Computed values

## KYIn2Cl6 [R3], neutral V_Cl (site 2 of 2), 30-atom host supercell
r²SCAN results
maximum host-atom displacement Δr_max: 1.538 angstrom

## SrCuGa6 [P4/mmm], neutral O_i, 32-atom host supercell
r²SCAN results
maximum host-atom displacement Δr_max: 0.367 angstrom

## HfPt3S2Se6 [Cm], neutral Hf_i, 24-atom host supercell
r2SCAN+D3(BJ) results
maximum host-atom displacement Δr_max: 2.634 angstrom

## LaZr2Ga2 [I4/mmm], neutral La_i, 25-atom host supercell
r²SCAN results
maximum host-atom displacement Δr_max: 0.794 angstrom

## Hg2Zn4STe5 [Cm], neutral V_Zn (site 4 of 4), 36-atom host supercell
r²SCAN results
maximum host-atom displacement Δr_max: 0.193 angstrom

## InGa2AlO6 [R-3], neutral O interstitial, 40-atom cell
r²SCAN results
maximum host-atom displacement Δr_max: 1.470 angstrom

## Mg2OS [Pmmn], neutral S_i, 32-atom host supercell
r²SCAN results
maximum host-atom displacement Δr_max: 0.814 angstrom

## Ca8AuBi5 [I-4], neutral Bi_i, 28-atom host supercell
PBEsol results
maximum host-atom displacement Δr_max: 2.799 angstrom

## ScZr9Al2 [P4/mmm], neutral Al_i, 24-atom host supercell
r²SCAN results
maximum host-atom displacement Δr_max: 0.986 angstrom

## Ga3AlN2Sb2 [P1], neutral Sb-on-Ga antisite (site 6 of 6), 32-atom cell
r²SCAN results
maximum host-atom displacement Δr_max: 0.291 angstrom

## NbCl3Br [C2/m], neutral Cu_i, 30-atom host supercell
r2SCAN+D3(BJ) results
maximum host-atom displacement Δr_max: 0.109 angstrom

## Ni2ZrSnO6 [R3], neutral Zr_i, 40-atom host supercell
r²SCAN results
remark: not the ground state
maximum host-atom displacement Δr_max: 1.080 angstrom

## Zr6CoSe2 [P31m], neutral Co_Zr (14-fold site), 27-atom host supercell
r²SCAN results
remark: doubtful
maximum host-atom displacement Δr_max: 0.117 angstrom

## NaInSb [P1], neutral Na interstitial, 36-atom cell
r²SCAN results
maximum host-atom displacement Δr_max: 2.106 angstrom

## ZnZr [Pm-3m], neutral O interstitial, 32-atom cell
r²SCAN results
maximum host-atom displacement Δr_max: 0.399 angstrom

## TiNbGaC [P63mc], neutral Ga interstitial, 32-atom cell
r²SCAN results
maximum host-atom displacement Δr_max: 0.863 angstrom

## ZnCN2 (zinc cyanamide) [R-3m], neutral F_i, 32-atom host supercell
r²SCAN results
maximum host-atom displacement Δr_max: 1.258 angstrom

## Sc2IrInO8 [Cmmm], neutral Li_i, 24-atom host supercell
r²SCAN results
maximum host-atom displacement Δr_max: 0.171 angstrom

## MgAg3Ga3 [R-3], neutral Mg_i, 28-atom host supercell
r²SCAN results
maximum host-atom displacement Δr_max: 2.360 angstrom

## Fe4Co2PtNi [P4/mmm], neutral H interstitial, 32-atom cell
PBEsol results
maximum host-atom displacement Δr_max: 0.058 angstrom

## Mg8Rh2Au [P-1], neutral N_i, 33-atom host supercell
r²SCAN results
maximum host-atom displacement Δr_max: 0.318 angstrom

## La2Ni4AgP3 [P-4m2], neutral Ni interstitial, 30-atom cell
r²SCAN results
maximum host-atom displacement Δr_max: 1.135 angstrom

## In5AlN5As [P1], neutral V_In (site 1 of 5), 24-atom host supercell
r²SCAN results
maximum host-atom displacement Δr_max: 0.626 angstrom

## InGa3NAs3 [Pm], neutral In vacancy, 32-atom cell
r²SCAN results
maximum host-atom displacement Δr_max: 0.591 angstrom

## Cd2HgZnTe4 [P-42m], neutral Te_i, 32-atom host supercell
HSE06 results
maximum host-atom displacement Δr_max: 1.438 angstrom

## Cd6HgTe7 [P1], neutral H_i, 28-atom host supercell
r²SCAN results
maximum host-atom displacement Δr_max: 0.570 angstrom

## Sr5Pd2Sn [Fmmm], neutral Sn interstitial, 32-atom cell
r²SCAN results
maximum host-atom displacement Δr_max: 2.755 angstrom

## Rb2PdP2 [Cmcm], neutral P_i, 30-atom host supercell
HSE06 results
maximum host-atom displacement Δr_max: 0.516 angstrom

## Zr2Br5Cl [Amm2], neutral Zr interstitial, 32-atom cell
r2SCAN+D3(BJ) results
maximum host-atom displacement Δr_max: 0.494 angstrom

## Gd2ZnO4 [C2/m], neutral O vacancy (site 3 of 4), 28-atom cell
PBEsol results
maximum host-atom displacement Δr_max: 0.557 angstrom

## Zr3Ni8Al [Cm], neutral V_Ni (site 1 of 4), 36-atom host supercell
r²SCAN results
maximum host-atom displacement Δr_max: 0.531 angstrom

## V8Co [I4/mmm], neutral v_V (next to 1 Co and 13 V), 27-atom host supercell
r²SCAN results
maximum host-atom displacement Δr_max: 0.114 angstrom